Calculated properties

| crystal | space group | method | atomic volume [Å³ per atom] |
|---|---|---|---|
| Ni2Zr3S6 | P31m | r2SCAN+rVV10 | 18.2 |
| cubic Al2Ni | Fm-3m | r2SCAN | 14.9 |
| Sc2Ti3B10 | P6/mmm | r2SCAN | 9.1 |
| cubic HgNSc3 | Pm-3m | r2SCAN | 17.3 |